one-shot HSE06 on r2SCAN+rVV10 orbitals and geometries run on isolated slab with 8 metal-atom layers built from bulk P21/c ZrO2 in the (-101) orientation, H2O adsorbed on both faces, 2 per 35 Å² on each (remark: not checked against measurements; sensitive to the arrangement of H; the k-mesh can miss a band edge) finished: ionisation energy (mean of both faces) = 7.35 eV, electron affinity (mean of both faces) = 1.94 eV, calculated band gap (counting any surface states) = 5.41 eV
TASK on r2SCAN+rVV10 geometries run on a shorted capacitor of wurtzite Al0.67Sc0.33N (0001) on Pt(111) and under Al(111), 8 cation planes thick, ordered alloy with zigzag chains of the rarer cation, fcc Pt and fcc Al strained to fit the film, abrupt single-domain model (remark: not checked against measurements; an electrode reconstructed) finished: difference between the polarities in the two interfaces' mean electron barrier (polarized up minus down) = -0.27 eV
rev-vdW-DF2 on r2SCAN+rVV10 geometries run on lone iridium adatom on suspended monolayer graphene with a carbon monovacancy (remark: not checked against measurements; leaving the opening costs more) finished: barrier to pass through the sheet from where it lands = 3.44 eV
r²SCAN run on W [Im-3m], in tension along [100], other stresses relaxed finished: transverse strain (perpendicular to the load and to [010], at 15% tensile strain) = -4.4 %, transverse strain (perpendicular to the load and to [010], at 17.5% tensile strain) = -5.3 %, transverse strain (perpendicular to the load and to [010], at 20% tensile strain) = -6.3 %
r²SCAN run on monoclinic hafnium(IV) oxide, Zr_Hf–N_i complex, charge +2, C1 symmetry, local vibrational mode: the highest of 2 finished: share of the mode's kinetic energy (on the defect's N) = 0.63, share of the mode's kinetic energy (on an O 1.36 Å from the defect's N) = 0.23, share of the mode's kinetic energy (on an O 1.38 Å from the defect's N) = 0.14
LDA run on 8-formula-unit BaTiO3 perovskite supercell with 1 Zr substituted for Ti, R3m phase, no external stress, a ≤ b ≤ c in pseudocubic notation (remark: not checked against measurements; includes local shifts around the defects) finished: mean polar displacement of Ti along a = 0.088 Å, mean polar displacement of Ti along b = 0.088 Å, mean polar displacement of Ti along c = 0.088 Å
CCSD(T)//ωB97X-D3(BJ) run on gas-phase DEA reaction Si(SiH3)F + e⁻ → Si(SiH3) + F⁻ (remark: not checked against measurements) finished: thermochemical threshold energy at 0 K = 2.62 eV
PBE0-D3(BJ)//ωB97X-D3(BJ) run on gas-phase reaction MoO2Br2 + Si(OCH3)(OSiH3)3 → MoO2(CH3O)Br + SiBr(OSiH3)3, second reactant: a molecular model of a methoxy group; surface modeled: silica (remark: not checked against measurements) finished: reaction enthalpy at 298 K = 30.9 kJ/mol
r²SCAN run on amorphous In-Ga-Zn-O (In:Ga:Zn = 1:1:4), O atom (bonded to 1 Ga and 3 Zn; 2.67 Å from the defect) at interstitial H (charge -1; as H on metal; nearest metals Zn at 1.7 Å, Zn at 1.8 Å, Zn at 2.2 Å, Zn at 2.7 Å and Zn at 2.9 Å) (remark: not checked against measurements; a learned potential made the glass; usually not the lowest form at this charge; without the cell's charged background, about 0.2 eV higher per unit of positive charge; with the core hole its sign may differ) finished: initial-state O 1s binding-energy shift (relative to its element's mean in the defect-free film) = -0.34 eV, initial-state O 1s binding-energy shift (relative to the same atom without the defect) = -0.11 eV
r2SCAN with semicore states run on amorphous In-Ga-Zn-O (In:Ga:Zn = 1:3:2), O atom (bonded to 1 Ga and 2 Zn at 1.80 to 2.02 Å), pristine structure from quench run 1 (remark: such values missed their lab check; a learned potential made the glass) finished: quadrupole coupling C_Q of ¹⁷O = 4.58 MHz
ωB97M-V//ωB97X-D3(BJ) run on gas-phase dissociative electron attachment e⁻ + InH2Ph → InH2⁻ + Ph (remark: not checked against measurements) finished: thermochemical threshold energy at 0 K = 1.86 eV
scalar-relativistic Hartree-Fock run on an isolated pair of neutral Ge and Sr atoms, lowest electronic state found, classical scattering by the repulsive part of the potential, by centre-of-mass energy (remark: not checked against measurements) finished: momentum-transfer cross section (at 100 eV) = 4.54 Å², momentum-transfer cross section (at 300 eV) = 2.69 Å², momentum-transfer cross section (at 1000 eV) = 1.44 Å², momentum-transfer cross section (at 3000 eV) = 0.758 Å²
LAK on r2SCAN geometries run on amorphous InGaZnO4 with a low mass density of 5.24 g cm⁻³, O atom (bonded to 2 In and 2 Zn at 2.01 to 2.20 Å), pristine structure from quench run 4 (remark: such values missed their lab check; a learned potential made the glass) finished: quadrupole coupling C_Q of ¹⁷O = 2.86 MHz
HSE run on interfacial Si vacancy (V_Si) at SiO2/Si(001), model 3, 0.6 Å into Si from interface 2, site bonded to 2 O and 2 Si (remark: one site in one model; includes a wider rearrangement of the stack; not converged with the cell's size; this method missed its lab check) finished: vertical level above valence band of Si (charge +1 to 0) = 0.47 eV, relaxation energy after the vertical transition (charge +1 to 0) = 0.30 eV, vertical level above valence band of Si (charge 0 to +1) = -0.11 eV, relaxation energy after the vertical transition (charge 0 to +1) = 0.28 eV, mass-weighted displacement ΔQ between the charge states (+1/0) = 2.6 amu^½ Å
ωB97M-V//r2SCAN+rVV10 with a CCSD(T) cluster correction run on silicon (100)-(2×1) with a single hydrogen on each dimer atom, etch step (*Si)2(*SiH)SiH + H2(g) → (*Si)(*SiH)SiH2 + *SiH (H2 breaking the Si-Si back bond), simulation cell with a 1.18 nm² cross-section parallel to the surface (remark: not checked against measurements) finished: adsorption energy before reaction (negative if bound) = -0.07 eV, reaction energy (from the separated reactants to the product) = 0.54 eV
transition-state theory on RPBE//r2SCAN+rVV10 run on bare GaN(10-10), etch step CHF3(g) → CF2 (near the surface, with no covalent bond to it) + F (on 1 Ga) + H (on 1 N) (CHF3 breaking its C-F bond), 0.99 nm² cell (remark: not checked against measurements) finished: log10 of the rate of crossing the barrier in s⁻¹ (from the gas at 1 Torr, per free site, 25 °C) = -7.2, log10 of the rate of crossing the barrier in s⁻¹ (from the gas at 1 Torr, per free site, 250 °C) = -3.1, log10 of the rate of crossing the barrier in s⁻¹ (from the gas at 1 Torr, per free site, 600 °C) = -0.7
GGA-PBEsol run on amorphous SiO2 with 4.1 OH/nm², band of the bend of CH bonded to two C (the 5th highest in wavenumber of 6 such; one mode per cell) at the reacting site after the step O-H* + SiPh(OMe)3 → O-SiPh(OMe)2* + MeOH, cell covering 1.5 square nanometres (remark: such values missed their lab check in r2SCAN+rVV10; one small patch, and a learned potential made the glass; the product may have lower forms) finished: harmonic wavenumber = 911 cm-1
scalar-relativistic CCSD(T) run on Ca + Cs system (two neutral atoms in free space), classical trajectories on the repulsive branch of the lowest potential curve found, at the stated c.m. energy (remark: not checked against measurements; less sure, as one determinant describes the pair poorly) finished: momentum-transfer cross section (at 100 eV) = 5.33 Å², momentum-transfer cross section (at 300 eV) = 3.07 Å², momentum-transfer cross section (at 1000 eV) = 1.50 Å², momentum-transfer cross section (at 3000 eV) = 0.740 Å²
optB86b-vdW on r2SCAN geometries run on Ti3SiC2 [P63/mmc], W on Si's site (remark: not checked against measurements) finished: solution energy (against bulk W and bulk Si) = 2.26 eV
CCSD(T)//ωB97X-D3(BJ) run on gaseous SiH2ClI, name: chloroiodosilane finished: vertical ionization energy = 9.97 eV, adiabatic ionization energy = 9.73 eV
r2SCAN-D4//ωB97X-D3(BJ) run on complex of MoClF4 with SiH2ClF formed when MoF5 and SiH2Cl2 exchange ligands in the gas phase, doublet spin state (remark: not checked against measurements) finished: enthalpy at 298 K relative to the separated reactants = -74.9 kJ/mol
transition-state theory on rev-vdW-DF2//r2SCAN+rVV10 run on bare Cu(111) slab, reaction Ru(EtCp)2 → C14H17Ru* + H* (by C-H scission; Ru(EtCp)2 = bis(ethylcyclopentadienyl)ruthenium) at a full inhibitor layer of pyrrole (bound by pyrrole → C4H4N* + ½ H2; 4.0 per nm²), less one molecule per cell,, in-plane cell area 1.48 nm², pressure of the gas 10 Pa (remark: not checked against measurements; with estimated vibrations) finished: Arrhenius activation energy of the reaction from the adsorbed state (250 °C) = 1.56 eV, log10 of the rate constant of the reaction from the adsorbed state in s⁻¹ (250 °C) = -1.1, log10 of the reverse rate constant in s⁻¹ (250 °C) = 10.5, log10 of the reaction probability per collision (250 °C) = -11.2
transition-state theory on ωB97M-V//r2SCAN+rVV10 run on amorphous Si3N4 with 4.3 NH2 and 4.3 NH per nm², carrying the product of N-H* + Mo(NtBu)2(NMe2)2 → N-Mo(NtBu)2(NMe2)* + HNMe2, reaction Mo(NtBu)2(NMe2)* + H2 → MoH(NtBu)(NHtBu)(NMe2)*, 2.33 nm² cell, gas at 10 Pa (remark: not checked against measurements; its edge-sharing tetrahedra may be unusually reactive; one patch of a glass that a learned potential made; the slab has a lower form; with estimated vibrations) finished: log10 of the rate constant of the reaction from the adsorbed state in s⁻¹ (250 °C) = -2.9
scalar-relativistic r2SCAN run on P + Co system (two neutral atoms in free space), head-on approach along the lowest potential curve found, at the stated c.m. energy (remark: not checked against measurements) finished: distance of closest approach (at 300 eV) = 0.680 Å, distance of closest approach (at 1000 eV) = 0.4626 Å, distance of closest approach (at 3000 eV) = 0.308 Å
ωB97M-V/SMD//B3LYP-D4 run on HF2⁻-induced splitting of Si(OSiH3)(OH)2-OH (SiO2 model cluster) at its Si–O bond under aqueous conditions, 1 M etchant, 3 more waters treated explicitly, associative channel (remark: this method missed its lab check) finished: Gibbs energy of the reactant complex relative to the separated reactants (25 °C) = 2.7 kJ/mol, Gibbs energy of the first transition state relative to the separated reactants (Si-F forms and H transfer, 25 °C) = 46.1 kJ/mol, Gibbs energy of the first intermediate relative to the separated reactants (adduct, 25 °C) = 28.2 kJ/mol, Gibbs energy of the second transition state relative to the separated reactants (2 H transfers, 25 °C) = 39.7 kJ/mol, Gibbs energy of the second intermediate relative to the separated reactants (adduct, 25 °C) = 26.3 kJ/mol, Gibbs energy of the third transition state relative to the separated reactants (Si-O breaks, 25 °C) = 28.9 kJ/mol
r²SCAN run on amorphous In-Ga-Zn oxide (In:Ga:Zn = 3:1:1), O atom (bonded to 2 In and 2 Zn; 3.28 Å from the defect) at an O vacancy (charge 0; the missing O was bonded to 3 In and 1 Ga; nearest metals In at 1.7 Å, Ga at 1.7 Å, In at 2.6 Å, In at 2.8 Å and In at 3.5 Å) (remark: such values missed their lab check; a learned potential made the glass) finished: quadrupole coupling C_Q of ¹⁷O = 2.49 MHz, field-gradient asymmetry η = 0.35
r²SCAN run on single water molecule incorporated molecularly or as two hydroxyl groups in amorphous indium gallium zinc oxide (In:Ga:Zn = 5:1:3), Fermi level at the conduction band minimum, against water vapour (remark: a learned potential made the glass; not checked against measurements, and a related check on crystals missed; without dispersion) finished: standard deviation over sites beside voids of the formation energy (charge 0, as two hydroxyls) = 0.35 eV, standard deviation over sites beside voids of the formation energy (charge 0, as a whole molecule) = 0.27 eV
r²SCAN run on amorphous In-Ga-Zn-O (In:Ga:Zn = 2:1:1), In atom (bonded to 4 O; to 5 O without the defect; 2.66 Å from the defect) at an O vacancy (charge 0; the missing O was bonded to 4 In; nearest metals In at 1.9 Å, In at 2.2 Å, In at 2.6 Å, In at 2.7 Å and Zn at 3.2 Å) (remark: such values missed their lab check, which had only other elements; a learned potential made the glass) finished: quadrupole coupling C_Q of ¹¹⁵In = -236 MHz, field-gradient asymmetry η = 0.81
ωB97X-D3(BJ) run on complex of In(C2H5)F2 with Al(C2H5)2F formed when InF3 and Al(C2H5)3 exchange ligands in the gas phase, in the singlet electronic state finished: In-F distance (bond that the reaction breaks) = 2.15 Å, In-F Mayer bond order (bond that the reaction breaks) = 0.30, Al-C distance (bond that the reaction breaks) = 4.39 Å, Al-C Mayer bond order (bond that the reaction breaks) = 0.00, In-C distance (bond that the reaction forms) = 2.11 Å, In-C Mayer bond order (bond that the reaction forms) = 1.07
r2SCAN+rVV10 run on wurtzite Al0.67Sc0.33N doped with 2.08% La on the cation sites, fully relaxed, single Al31Sc16LaN48 SQS finished: effective coordination number of Al = 4.0, mean bond length of Al = 1.912 Å, effective coordination number of Sc = 4.0, mean bond length of Sc = 2.079 Å, effective coordination number of La = 3.8, mean bond length of La = 2.311 Å
r2SCAN-D4//ωB97X-D3(BJ) run on gas-phase dissociative electron attachment e⁻ + InMe2(vinyl) → InMe(vinyl)⁻ + CH3 (remark: not checked against measurements) finished: thermochemical threshold energy at 0 K = 1.11 eV
harmonic transition-state theory on RPBE//rev-vdW-DF2 run on reaction Mo(C6H6)2* + O* → Mo(cyclo[CCHCHCHCHCH])(C6H6)* + OH* on Mo(110) finished: log10 of the forward rate constant in s⁻¹ (200 °C, per site at unit coverages) = -1.6, log10 of the forward rate constant in s⁻¹ (300 °C, per site at unit coverages) = 0.9, log10 of the forward rate constant in s⁻¹ (400 °C, per site at unit coverages) = 2.7, log10 of the backward rate constant in s⁻¹ (300 °C, per site at unit coverages) = -11.2